Calculated properties

At the r2SCAN meta-GGA level, the BaSrAuSi₃ (110) surface in Fmmm shows a work function φ of 2.98 eV. According to HSE06 hybrid DFT, ZrTiInN in P63mc has a net magnetic moment μ of 0.00 Bohr magnetons per atom. According to RPBE, the (111) surface of RhIr7 in Fm-3m (slab: large) has an Ead of H using RPBE of -0.34 eV, an adsorption energy of CO calculated with the RPBE functional of -1.784 eV and an E_ads(H) − E_ads(CO) (RPBE) of 1.45 eV. According to r2SCAN meta-GGA, ullmannite-type PdSbS has an enthalpy of formation of -0.45 eV atom⁻¹. According to r²SCAN+U, a neutral O vacancy (V(O)) in Ni₂FeSbO₆ in R3 has a ΔM_tot per vacancy of 0.00 Bohr magnetons. In experiments on WSi2 (I4/mmm), the shear modulus is 204 GPa and the Young's modulus is 467.9 GPa. According to r2SCAN meta-GGA, tetragonal WSi2 in I4/mmm has a G-modulus of 208 GPa and an E-modulus of 482 GPa. At the G0W0@r²SCAN (with r²SCAN's spin-orbit coupling added) level, cubic strontium titanate in Pm3̄m shows a calculated minimum direct band gap (G0W0+SOC) of 3.99 eV and a calculated minimum direct gap minus fundamental gap from G0W0 with spin-orbit coupling of 0.37 eV. At the G0W0@r²SCAN level, Mg₂Al₂S₅ in P3̄m1 shows a calculated G₀W₀ gap of 3.84 eV.